{"formula": "orthorhombic K2Li2Te5 (potassium lithium telluride)", "sg": "No. 63", "xc": "Meep, on r2SCAN+rVV10 with the gap of HSE06", "wire-grid polarizer extinction ratio at 248 nm [dB]": 22.7, "248 nm transmittance as a wire-grid polarizer [%]": 51}
{"formula": "tetragonal VSiO4", "sg": "No. 141", "xc": "DFT-r2SCAN", "formation energy [eV/atom]": -2.58}